First-principles data

Task: estimate the TASK on r²SCAN geometries result for Zn2SnO4 (P4122) with a 6.25% Mo fraction on the Sn sublattice (7.7×10²⁰ cm⁻³) (neutral dopants on a regular lattice, r2SCAN cell of the dopant-free crystal, SOC off) (remark: not checked against measurements; one dopant per cell can't show mixed charge states).
Answer: number of free carriers per dopant in the host's bands 0.00

Q: What does LAK on r²SCAN geometries give for C-doped cubic BN (F-43m) with 1.56% of the B sites substituted (1.3×10²¹ cm⁻³) (neutral dopant in a 3m configuration, repeated periodically, cell clamped at the dopant-free r2SCAN lattice, SO coupling ignored) (remark: not checked against measurements; one dopant per cell can't show mixed charge states)?
A: The number of free carriers per dopant in the host's bands is 0.00.

Q: What does LAK on r²SCAN geometries give for InAlP2 in space group P-4m2 doped to 6.8×10²⁰ cm⁻³ with O on the P sublattice (3.12% of sites) (atomically ordered alloy, neutral dopants on a regular lattice, r2SCAN cell of the dopant-free crystal, SOC off) (remark: not checked against measurements; one dopant per cell can't show mixed charge states)?
A: The number of free carriers per dopant in the host's bands is 0.00.

Task: estimate the r2SCAN meta-GGA result for AlP (F-43m) with Ge on 1.56% of the P sites (3.8×10²⁰ cm⁻³) (periodic array of neutral dopants, at the undoped r2SCAN lattice, site symmetry 3m, no spin-orbit coupling) (remark: not checked against measurements; another form is close in energy, and other methods may prefer it; one dopant per cell can't show mixed charge states).
Answer: number of free carriers per dopant in the host's bands 0.00

Q: What does r2SCAN meta-GGA give for the P63mc phase of AlN incorporating 1.3×10²¹ Si atoms per cm³ in place of 2.78% of its Al atoms (neutral dopant array, unrelaxed cell (undoped r2SCAN lattice), site symmetry m, SOC off) (remark: not checked against measurements; another form is close in energy, and other methods may prefer it; one dopant per cell can't show mixed charge states)?
A: The number of free carriers per dopant in the host's bands is 0.00.

Q: What does TASK on r²SCAN+rVV10 geometries give for 2H-MoTe2 (space group P63/mmc) with O replacing 1% of the Te atoms (2.6×10²⁰ cm⁻³) (periodically doped bulk layered solid, neutral dopants, cell held at the pristine r2SCAN+rVV10 size and shape, no spin-orbit interaction) (remark: not checked against measurements)?
A: The number of free carriers per dopant in the host's bands is 0.00.

Q: What does LAK on r²SCAN geometries give for heavily doped AlAs (F-43m) with 3.12% substitution of Al by Ge ([Ge] = 6.8×10²⁰ cm⁻³) (neutral dopants on a regular lattice, r2SCAN cell of the dopant-free crystal, SOC off) (remark: not checked against measurements; one dopant per cell can't show mixed charge states)?
A: The number of free carriers per dopant in the host's bands is 0.00.

Q: What does LAK on r²SCAN geometries give for cubic SrTiO3 (Pm-3m) with Sn at 3.7% of the Ti positions and a dopant density of 6.2 × 10²⁰ /cm³ (neutral dopants on a regular lattice, r2SCAN cell of the dopant-free crystal, SOC off) (remark: not checked against measurements; forms that distort the whole host were lower)?
A: The number of free carriers per dopant in the host's bands is 0.00.

Q: What does TASK on r²SCAN geometries give for the P63mc phase of AlN incorporating 1.3×10²¹ C atoms per cm³ in place of 2.78% of its Al atoms (neutral dopant array, unrelaxed cell (undoped r2SCAN lattice), site symmetry m, SOC off) (remark: not checked against measurements; one dopant per cell can't show mixed charge states)?
A: The number of free carriers per dopant in the host's bands is 0.00.

Task: estimate the LAK on r²SCAN+rVV10 geometries result for 2H-WS2 (space group P63/mmc) with C replacing 2.08% of the S atoms (7.7×10²⁰ cm⁻³) (periodically doped bulk layered solid, neutral dopants, cell held at the pristine r2SCAN+rVV10 size and shape, no spin-orbit interaction) (remark: not checked against measurements; one dopant per cell can't show mixed charge states).
Answer: number of free carriers per dopant in the host's bands 0.00

Q: What does HSE06 on r²SCAN geometries give for beta-Ga2O3 (C2/m) containing 1.6×10²¹ lutetium atoms per cubic centimeter in place of 4.17% of its gallium atoms (neutral dopant in a periodic supercell, site coordinated by 6 O, undoped r2SCAN lattice parameters, Cs site symmetry, without SOC) (remark: not checked against measurements)?
A: The number of free carriers per dopant in the host's bands is 0.00, the calculated band gap of the undoped host is 4.149 eV and the calculated gap between the doped cell's filled and empty bands (at the sampled k-points) is 4.298 eV.

Task: estimate the r2SCAN meta-GGA result for Ce_Sn-doped Zn2SnO4 (P4122) at 25% site fraction, 3.1×10²¹ Ce/cm³ (neutral dopants on a regular lattice, r2SCAN cell of the dopant-free crystal, SOC off) (remark: not checked against measurements).
Answer: number of free carriers per dopant in the host's bands 0.00